Crystal  Case  Method  Remark  (+2/+1) charge transition level above the a-La2O3 VBM [eV]  (+1/0) charge transition level above the a-La2O3 VBM [eV]
oxygen vacancy near the a-La2O3/a-SiO2 interface  z = 4.4 Å into a-SiO2 (z = 0 at interface 1), bonding neighbors: 2 Si  r2SCAN  one site in one model; includes a wider rearrangement of the stack; not converged with the cell's size; an unsure charge correction; the same calculation in HSE06 missed its lab check  1.28  1.92